Simulation summary

Within HISS, orthorhombic Ag1 Li1 Te1 in No. 62 (lattice parameters set to NaLiTe values) is found to have a calculated min. direct gap of 1.929 eV.
Within HSE06, hexagonal zirconium nitride (ZrN) in No. 189 ((0001) biaxial strain, ε = +2.4%) (remark: without LO-TO splitting) is found to have a maximum zone-center phonon frequency (no LO-TO splitting) of 655 cm-1.
orthorhombic In1 N4 Sc1 Y2 in No. 65 (under uniaxial strain of -3% in the [010] direction) was studied in PBEsol, where its V/N equals 13.0 A^3/atom.
Within SevenNet-0 (machine-learned potential), Ba3SrCo2Pd2N2 in Fmmm is found to have an enthalpy of formation of -0.44 eV atom⁻¹.
Within PET-OMat-S (machine-learned potential), rhombohedral Ag4 Sb2 Sr1 in No. 166 (under uniaxial strain of +2% in the [11$\bar{2}$0] direction) is found to have an elastic strain energy of 0.967 meV atom⁻¹ and a stress along the uniaxial loading direction (positive for tension) of 0.726 GPa.
orthorhombic Al2 Cr1 Fe2 Re3 in No. 69 was studied in optB88-vdW, where its mean density of states in a window of roughly ±0.4 eV centred on E$_{F}$ equals 0.930 states/eV per atom.
orthorhombic ordered Sr$_{0.5}$Ca$_{0.5}$Al in No. 38 was studied in HSE06 (remark: without LO-TO splitting), where its maximum zone-center phonon frequency (no LO-TO splitting) equals 314 cm-1.
Within LDA, tetragonal ordered Cd$_{0.5}$Mg$_{0.5}$Se in No. 123 (lattice parameters set to CdMgS$_{2}$ values) is found to have a mean density of states in a window of roughly ±0.2 eV centred on E$_{F}$ of 0.134 states/eV per atom.
Within PBEsol, monoclinic Be1 Pb1 Sn2 Te4 in No. 10 is found to have a theoretical density of 6.994 g/cm³, a ⟨d$_{NN}$⟩ of 2.919 Å, an a-axis lattice constant of 7.400 Å, a lattice parameter b of 4.317 Å, a c lattice constant of 7.572 Å and a β (conventional cell) of 108.9 degrees.
Within AM05, AgBC4P2N2 in Cmm2 is found to have a reciprocal of the direction-averaged inverse hole effective mass of 1.828 m₀.
Within PBEsol, tetragonal ordered Sn$_{0.5}$Ge$_{3.5}$C in No. 119 is found to have a softest optical mode frequency at q = 0 (negative if unstable) of 30.63 cm-1.
HfMo5Ge2 in P-4m2 was studied in optB88-vdW, where its enthalpy of formation equals -0.12 eV atom⁻¹.
rhombohedral As1 Hf1 P1 Zr1 in No. 160 was studied in HISS, where its calculated bandgap energy equals 0.00 eV.
BaCu4P2 in Cmmm was studied in MS-PBEl, where its enthalpy of formation equals -0.41 eV atom⁻¹.
Within HSE06, orthorhombic lanthanum tantalate ((100) biaxial strain, ε = -3%) is found to have a calculated min. direct gap of 4.733 eV, an elastic strain energy of 18.07 meV atom⁻¹ and a ⟨σ$_{∥}$⟩ (tension positive) of -7.298 GPa.
Within PBEsol, tetragonal Cd4 Mg1 Se1 Te4 in No. 119 is found to have an elastic stiffness constant C$_{13}$ of 36.28 GPa, an elastic stiffness constant C$_{33}$ of 51.76 GPa, an elastic stiffness constant C$_{44}$ of 18.82 GPa, a Poisson's ratio (Hill) of 0.353, a polycrystalline longitudinal sound velocity of 3.339 km s⁻¹ and a shear sound speed (polycrystalline) of 1.591 km s⁻¹.